UCr2Al20 (Fd-3m), (111) surface, ending in 3 Al over 3 Al and U and, on the other side, ending in 6 Al over 3 Al | r²SCAN | γ_avg: 1.22 J/m2 | mean direction-averaged surface stress (tensile positive): 2.3 N/m
Sr6Sc2Al4O15 (C2), Sr on Sc's site | HSE (remark: further charges may be stable) | (+/-) defect level above the top of the valence band: 1.01 eV | (+/-) defect level below the bottom of the conduction band: 4.76 eV
Gd0.5Dy0.5VO3 (Pnma), random alloy | HSE (remark: One of its two starts of the spins gave no result, and may have been far lower, so its energies are only upper limits; 4f levels left out) | calculated energy band gap: 2.41 eV
Co2AuGe4 (R-3m), (10-14) facet, a half-occupied layer of Au termination above Ge | r²SCAN | Δz of surface Au (positive away from the slab center): -0.75 Å
Cd2SeS (P3m1), S_i center | r2SCAN+rVV10 with HSE06 band edges | (+/0) defect level above the top of the valence band: 0.26 eV | (+/0) defect level below the bottom of the conduction band: 1.47 eV
BaCu2GeSe4 (P3121), Sb_Ge center, in the growth that favours it most | r2SCAN+rVV10 with HSE06 band edges | formation energy at the VBM for charge state +1: 0.16 eV | formation energy at the VBM for charge state 0: 1.03 eV | formation energy at the VBM for charge state -1: 2.25 eV
MgZn2S3 (Imm2), Li_Zn center, in the growth that favours it most | r2SCAN with HSE06 band edges | defect formation energy E^f for a mid-gap Fermi level: 0.01 eV
AgBSe2 (I-42d), neutral Ag vacancy, Ag-rich | r²SCAN | unrelaxed E_form: 0.57 eV
In2O(PO4) (P-1), (01-1) facet, O termination above O | r²SCAN | surface energy σ: 1.21 J/m2
Ca4RhAg (C2/c), (11-1) facet, Ca termination above Ca | r²SCAN | electron work function: 2.62 eV
Mn3GeC (Pm-3m), (100) facet, MnGe termination above Mn2C and, on the other side, Mn2C termination above MnGe | r²SCAN | γ_avg: 1.30 J/m2 | mean direction-averaged surface stress (tensile positive): 1.7 N/m
NbS3-I (P-1), P_S center, site 2i at 0.04 0.13 0.84 | DD-RSH-CAM | (+/0) defect level above the top of the valence band: 0.47 eV | (+/0) defect level below the bottom of the conduction band: 0.63 eV | (0/-) defect level above the top of the valence band: 0.92 eV | (0/-) defect level below the bottom of the conduction band: 0.18 eV
RbH2PO2 (Pnma), F_O center | DD-RSH-CAM | (+/-) defect level above the top of the valence band: 6.10 eV | (+/-) defect level below the bottom of the conduction band: 3.66 eV
Y2TeSe2 (Immm), Se_i center | r2SCAN+rVV10 with HSE06 band edges (remark: further charges may be stable) | (3+/0) defect level above the top of the valence band: 0.12 eV | (3+/0) defect level below the bottom of the conduction band: 2.01 eV | (0/-) defect level above the top of the valence band: 1.84 eV | (0/-) defect level below the bottom of the conduction band: 0.30 eV | (-/2-) defect level above the top of the valence band: 2.05 eV | (-/2-) defect level below the bottom of the conduction band: 0.09 eV
Ag2GaAlSe4 (I-4), (110) surface, ending in Se over AgGa, from the bulk band edges | HSE | electron affinity χ: 4.29 eV
PdSe2O5 (C2/c), Li_i center | HSE (remark: further charges may be stable) | (+/0) defect level above the top of the valence band: 2.01 eV | (+/0) defect level below the bottom of the conduction band: 0.84 eV